Relaxed structures from a DFT study of the etch step (*N)3Si(NH2) + HF(g) + NH3(g) → (*N)2SiF(NH2) + *NH + NH3(g) (HF breaking the Si-N back bond, with NH3 as the proton's relay) on amorphous Si3N4 with 4.3 NH2 and 4.3 NH per nm²

They can include metastable forms, forms that only their symmetry keeps from distorting, and reference structures, such as a clean host or a free molecule. Many lattices were held, and may come from another functional. Learned potentials proposed many of the starting structures, and made any amorphous part.

A slab (1 F, 32 H, 47 N and 31 Si atoms), relaxed in r2SCAN+rVV10 with the first 39 atoms held:
111
Lattice="10.7284 0 0 0.5929 10.8538 0 0 0 25" pbc="T T F"
H 2.188 4.547 6
H 5.754 2.33 6.18
H 10.494 4.261 6.169
H 3.997 7.335 6.398
H 6.981 8.052 6.418
H 3.483 2.948 6.589
H 6.258 10.457 6.727
H 5.228 4.859 6.786
Si 1.007 4.577 6.898
H 1.956 8.568 7.009
H 10.335 1.802 7.179
N 3.734 6.919 7.282
Si 5.192 1.868 7.478
N 3.711 2.662 7.536
N 8.811 6.255 7.483
H 2.967 10.382 7.474
N 5.474 0.144 7.553
H 8.732 0.884 7.606
H 11.187 8.916 7.608
N 0.959 6.191 7.706
Si 7.428 7.49 7.714
N 8.138 0.096 7.828
Si 4.791 5.75 7.882
Si 2.231 7.385 7.867
N 10.335 8.554 8.019
N 1.193 3.546 8.275
Si 10.277 6.88 8.401
N 3.258 10.443 8.433
Si 10.619 2.415 8.501
N 6.178 6.616 8.522
Si 6.697 0.455 8.707
N 6.376 2.136 8.839
Si 2.889 3.427 8.774
Si 9.291 9.658 8.783
Si 8.696 4.95 8.914
N 7.897 8.588 8.904
N 9.094 3.269 8.985
N 3.942 4.813 9.137
N 2.371 7.853 9.543
Si 2.249 0.799 9.61
N 0.532 1.136 9.58
Si 3.47 9.27 9.644
Si 7.49 3.035 9.837
N 9.801 5.966 9.786
N 7.276 4.749 9.896
N 3.075 2.265 9.994
N 4.973 8.639 9.996
Si 6.629 8.926 10.025
Si 6.415 6.207 10.217
N 7.12 10.532 10.342
N 9.687 10.469 10.327
Si 3.917 5.101 10.818
N 3.393 10.574 10.806
Si 10.563 0.218 10.947
Si 1.965 7.103 11.104
N 6.991 7.617 11.124
N 5.006 6.284 11.237
N 2.292 5.358 11.262
Si 10.034 5.762 11.445
N 7.768 2.461 11.456
Si 8.444 10.306 11.504
Si 3.653 2.449 11.611
N 4.634 3.797 11.607
Si 4.709 7.948 11.62
N 10.514 4.121 11.822
N 0.385 7.057 11.768
N 1.009 9.686 11.766
N 3.04 7.994 12.132
N 4.717 1.254 12.225
N 10.463 1.371 12.275
Si 9.408 2.773 12.266
Si 1.449 4.25 12.315
Si 4.302 10.717 12.268
N 8.956 8.84 12.368
Si 6.424 1.75 12.535
H 5.008 4.078 12.507
N 8.732 6.029 12.516
Si 10.64 8.578 12.451
N 2.22 2.717 12.569
Si 7.908 7.502 12.553
N 5.177 9.287 12.656
N 7.337 0.343 12.87
Si 2.196 9.253 13.142
H 6.082 9.386 13.096
Si 1.249 1.417 13.218
H 8.537 5.284 13.181
N 2.312 0.025 13.344
H 8.022 10.754 13.772
N 6.197 2.76 13.902
N 8.967 3.243 13.882
N 1.544 5 13.938
H 0.97 5.841 13.984
N 7.002 7.619 14.022
N 0.735 8.738 13.972
H 6.767 3.573 14.084
H 6.208 6.997 14.15
H 5.273 2.836 14.299
H 2.849 5.403 14.282
H 8.391 2.579 14.39
H 9.808 3.389 14.433
H 4.258 8.895 14.46
H 1.216 4.342 14.646
F 3.805 5.757 14.582
H 0.74 8.065 14.727
N 3.303 8.612 14.701
N 0.772 1.927 14.817
H 3.324 7.588 14.784
H 7.564 7.607 14.864
H 10.709 1.406 15.181
H 1.533 1.831 15.482
H 3.036 9.041 15.581
